Calculated properties

- BaIrNiAs2 (I-4m2), (100) surface, 10.0 Å film: r2SCAN+rVV10 work function 3.56 eV
- Pb₄CdS₃Se₂ (I4mm, no. 107): PBEsol single-crystal elastic constant C44 13.54 GPa, Hill-averaged Poisson ratio 0.295, longitudinal wave speed cL in a polycrystal 3.459 km/s, polycrystalline transverse sound velocity 1.864 km/s, Debye temperature from elastic constants 210.1 K
- NbBr2I2 (Immm), Se substituting for Br, 1 in 12: r2SCAN+D3(BJ)-ATM total spin moment ms of the cell 1 μ_B, largest atomic spin magnetic moment 0.544 μ_B
- (001) Li₂Cu₂TiS₄ surface (I-42m, no. 121), 16.8 Å film: r2SCAN ionization potential (IP) 3.92 eV
- (11-20) CoAgCu₅ surface (R3m, no. 160), 6.5 Å film: LDA spin polarization ratio near the Fermi energy -42.31 %, largest atomic spin magnetic moment 1.775 μ_B
- PdAgF4 (C2/c), S substituting for F (2-fold site), 1 in 16: vdW-DF3-opt1 (remark: doubtful: it includes the strain energy of another functional's geometry) substitution energy 0.81 eV
- Li2TeF6 (P-31m), (11-20) surface, 10.1 Å film: HSEsol calculated band gap 6.00 eV
- Hg₂ZnCd₃S₂Se₄ (P1, no. 1): PBEsol (remark: doubtful: it relaxed to a cell whose proportions differ from the given one's by over 8%) bulk elastic modulus 57 GPa
- Mg3HfMn2N6 (C2/m): r2SCAN (remark: not the ground state) harmonic mean of the directional hole effective masses 0.854 m_e, shear modulus (VRH average) 157.6 GPa, polycrystalline Young's modulus (Hill) 377.7 GPa, largest atomic spin magnetic moment 2.938 μ_B, Hill-averaged Poisson ratio 0.199, longitudinal wave speed cL in a polycrystal 8.161 km/s
- (11-20) Sc₂SeS surface (R3m, no. 160), 5.5 Å film: r2SCAN mean NN distance 2.526 Å, geometric slab thickness excluding atomic radii 4.047 Å, shortest interatomic distance d_min 2.440 Å
- Cr₄InAlC₂ (P-6m2, no. 187): PBEsol a 2.873 Å, lattice parameter c 12.84 Å, crystallographic density Dx 6.766 g/cm³, mean NN distance 2.148 Å, shortest interatomic distance d_min 1.947 Å
- wurtzstannite copper zinc germanium sulfide, Ir on the Zn site (Ir(Zn)), 1 in 4: vdW-DF-cx total spin moment ms of the cell 0.916 μ_B, largest atomic spin magnetic moment 0.452 μ_B
- Y3GeC (Cmcm): r2SCAN a 3.757 Å, b-axis lattice constant 12.44 Å, lattice parameter c 9.523 Å, crystallographic density Dx 5.242 g/cm³, mean NN distance 2.605 Å, shortest interatomic distance d_min 2.494 Å
- Chevrel-phase Mo₆BiSe₈, S on the Se site (S(Se)) (4-fold site), 1 in 16: LDA (remark: doubtful: it includes the strain energy of another functional's geometry) substitution energy -0.38 eV
- ZnAl2O4 spinel (Fd-3m), S substituting for O, 1 in 16: r2SCAN substitution energy 4.91 eV
- In₄AlN₂As₃ (R3m, no. 160): PET-OMat-S (machine-learned potential) shear modulus (VRH average) 26.12 GPa, polycrystalline Young's modulus (Hill) 69.21 GPa, single-crystal elastic constant C11 99.65 GPa, single-crystal elastic constant C12 42.94 GPa, single-crystal elastic constant C13 44.60 GPa, single-crystal elastic constant C33 134.1 GPa